Computed values

reaction Ir(OH)(g) + e⁻ → Ir⁺(g) + OH(g) + 2e⁻ | B2GP-PLYP-D3(BJ)//ωB97X-D3(BJ) (remark: not checked against measurements; a ground state's spin is unsure) | thermochemical threshold Eth(0 K): 12.12 eV